Q: What does DFT (r2SCAN) give for the neutral chlorine vacancy (V_{Cl}) in TiCdInCl₆ (P312) (27-atom cell, from the pure elements)?
A: The defect formation energy is 2.96 eV.

Task: estimate the r2SCAN+rVV10 result for a (110)-oriented surface of Ge₂C (I4₁/amd) (11.0 Å film) (remark: doubtful: it includes the strain energy of another functional's geometry).
Answer: specific surface energy 1.52 J/m²

Task: estimate the DFT (r2SCAN) result for Al₅GaSrBa₄ (P-6m2).
Answer: electronic DOS in a window of about ±0.4 eV centered on the Fermi energy 0.620 states/eV per atom

Task: estimate the DFT (LDA) result for a (10-10)-oriented surface of delafossite CuYO₂ (R-3m) (6.1 Å film).
Answer: work function Φ 4.89 eV

Q: What does HSE12 give for the (010) surface of CaPtSi (Pnma) (6.5 Å film)?
A: The work function Φ is 3.36 eV.

Task: estimate the r2SCAN+rVV10 result for IrLaSiN (P4/nmm).
Answer: electronic DOS in a window of about ±0.4 eV centered on the Fermi energy 0.309 states/eV per atom

Q: What does rev-vdW-DF2 give for a nanosheet of HfSeHBr (R3m) (2 layers) (remark: doubtful)?
A: The ionization potential (IP) is 6.35 eV.

Task: estimate the DFT (PBEsol) result for a (110)-oriented surface of VZr₄CN₄ (I4mm) (9.0 Å film) (remark: doubtful: the cells may be in different spin or electronic states, so their differences needn't come from the stated change).
Answer: spin polarization around the Fermi energy 1.63 %

Task: estimate the vdW-DF2 result for nickel incorporated on the copper sublattice (Ni_{Cu}) in CuRh₅Sc₂B₂ (P4/mbm) (1 in 4).
Answer: electronic DOS in a window of about ±0.4 eV centered on the Fermi energy 0.548 states/eV per atom

Task: estimate the PET-OMat-S (machine-learned potential) result for the (10-10) surface of Sc2GeS (R-3m) (4.3 Å film).
Answer: specific surface energy 1.03 J/m²

Q: What does HISS+SOC give for Pb₅Mg₂Se₇ (P-1)?
A: The calculated largest energy gap near the Fermi level is 0.685 eV and the calculated energy gap between occupied and unoccupied states is 0.685 eV.

Q: What does DFT (PBEsol) give for Ga₅HfMg₂ (I4/mmm)?
A: The stiffness matrix element C33 is 130.9 GPa, the stiffness matrix element C44 is 19.75 GPa, the Poisson's ratio νH in the Hill approximation is 0.312, the speed of sound (longitudinal, polycrystalline) is 4.201 km s⁻¹, the speed of sound (shear waves, polycrystal) is 2.197 km s⁻¹ and the Debye temperature (elastic) is 283.7 K.

Q: What does DFT (LDA) give for Sn substituting for Al in ZrCu4Al (F-43m) (1 in 4) (remark: doubtful: it includes the strain energy of another functional's geometry)?
A: The substitution energy E_sub is 0.79 eV.

Task: estimate the DFT (r2SCAN) result for the neutral tellurium vacancy (V_{Te}) (next to 2 Hf and 1 Ti) in a sheet of ordered Hf₀.₅Zr₀.₂₅Ti₀.₂₅Te₂ (36-atom cell, from the pure elements).
Answer: defect formation energy 2.29 eV

Q: What does SOGGA give for Ta4GaAlC2 (P-6m2)?
A: The electronic DOS in a window of about ±0.4 eV centered on the Fermi energy is 0.333 states/eV per atom.

Task: estimate the hybrid DFT (HSE06) result for CaLaRh2Sn4 (P-1).
Answer: atomic volume 22.7 A^3/atom

Task: estimate the DFT (PBEsol) result for a (110)-oriented surface of Hf₃Co₂Si₄ (C2/m) (14.2 Å film).
Answer: calculated energy gap 0.00 eV

Q: What does DFT (r2SCAN) give for Zn substituting for Al (site 1 of 2) in Sc4Al3N7 (C2/m) (1 in 9)?
A: The substitution energy E_sub is 3.90 eV.

Task: estimate the DFT (PBEsol) result for PdIr₂Fe (R-3m).
Answer: electronic DOS in a window of about ±0.2 eV centered on the Fermi energy 1.038 states/eV per atom, ⟨vF⟩ 4.328 10⁵ m/s, spin polarization around the Fermi energy 14.55 %, isotropic shear modulus μ (Hill approximation) 147.5 GPa, VRH-averaged elastic modulus E 376.9 GPa and stiffness matrix element C11 533.1 GPa

Task: estimate the DFT (PBEsol) result for a (110)-oriented surface of Al₄Cu₂Co (C2/m) (7.9 Å film).
Answer: work function Φ 4.33 eV

Task: estimate the DFT (PBEsol) result for ZnRh₉Nb₂ (P4/mmm).
Answer: electronic DOS in a window of about ±0.4 eV centered on the Fermi energy 0.855 states/eV per atom, isotropic shear modulus μ (Hill approximation) 134.0 GPa, VRH-averaged elastic modulus E 343.5 GPa, stiffness matrix element C11 391.5 GPa, stiffness matrix element C12 197.0 GPa and stiffness matrix element C13 202.8 GPa

Task: estimate the hybrid DFT (HSE06) result for a (100)-oriented surface of SnMg₃Se₄ (I-42m) (12.3 Å film).
Answer: calculated energy gap 0.89 eV

Task: estimate the HISS result for a (100)-oriented surface of Pd₂NpGe₂ (I4/mmm) (4.1 Å film).
Answer: electronic DOS in a window of about ±0.2 eV centered on the Fermi energy 0.528 states/eV per atom, spin polarization around the Fermi energy 7.89 % and largest local magnetic moment (spin contribution) 3.826 μB

Q: What does DFT (r2SCAN) give for Sn₂InPd₈ (Immm)?
A: The electronic DOS in a window of about ±0.4 eV centered on the Fermi energy is 0.317 states/eV per atom.

Task: estimate the DFT (PBEsol) result for a neutral O interstitial in Fe7Pt3Ni2 (P2/m) (24-atom cell, from the pure elements).
Answer: defect formation energy -1.52 eV

Task: estimate the SevenNet-0 (machine-learned potential) result for neutral antisite titanium on the niobium sublattice (Ti_{Nb}) in TiNb₂Ba₃O₉ (P-3m1) (30-atom cell, from the pure elements).
Answer: defect formation energy -1.64 eV

Q: What does HSEsol give for sulfur incorporated on the carbon sublattice (S_{C}) in Zr₂C (C2/m) (1 in 12)?
A: The electronic DOS in a window of about ±0.4 eV centered on the Fermi energy is 0.483 states/eV per atom.

Q: What does DFT (r2SCAN) give for bct Sn (I4/mmm)?
A: The electronic DOS in a window of about ±0.2 eV centered on the Fermi energy is 0.502 states/eV per atom and the ⟨vF⟩ is 15.96 10⁵ m/s.

Task: estimate the DFT (r2SCAN) result for Cl substituting for S (site 2 of 3) in La3CuGeS7 (P63) (1 in 14).
Answer: cell length a 10.31 Å, length of lattice vector c 6.044 Å, mean nearest-neighbor distance dNN of the dopant site 2.360 Å and change in average atomic volume 0.876 %

Task: estimate the hybrid DFT (HSE06) result for GaMnInF₆ (P312).
Answer: calculated energy gap 4.53 eV

Task: estimate the r2SCAN+SOC result for germanium incorporated on the indium sublattice (Ge_{In}) (site 2 of 3) in In₄CuAg₃Te₈ (P-4) (1 in 8) (remark: doubtful: it includes the strain energy of another functional's geometry).
Answer: substitution energy E_sub 1.61 eV

Task: estimate the DFT (PBEsol) result for neutral antisite nickel on the platinum sublattice (Ni_{Pt}) in Ni₂PdPtSi₂ (P4mm) (24-atom cell, from the pure elements).
Answer: defect formation energy 0.69 eV